Computed values

Formula & Symmetry & System & Functional & Result \\
\hline
InS & - & sheet, two layers, turned 180°, S over S & PBEsol+D3(BJ) & ionization potential 6.10 eV \\
C & - & freestanding sheet, two monolayers in the same orientation, carbon above carbon & DFT-LDA & binding energy of the two layers 0.089 J/m² \\
PbI2 & - & freestanding sheet, two stacked monolayers, same orientation, iodine above deeper-lying iodine & r²SCAN+D3(BJ) & binding energy of the two layers 0.161 J/m² \\
PdPtNi2Zn4 & Pmmm & 1 + 1 superlattice & MACE-MPA-0 (machine-learned potential) & bulk modulus 141 GPa \\
RuFeSiP & Pm, #6 & (1+1) SL & DFT (PBEsol) & mean distance from Fe to its 6 nearest neighbours 2.315 Å; mean distance from Ru to its 6 nearest neighbours 2.408 Å \\
WGeSi & I4mm, #107 & - & PET-OMAD-S (machine-learned potential) & bulk modulus 199 GPa \\
SnZnRu2 & P4/mmm, #123 & - & optB88-vdW & volume 15.7 Å³ per atom \\
Hf4CN3 & C2/m, #12 & - & DFT-LDA & density of states within about 0.4 eV of the Fermi level 0.264 states/eV per atom \\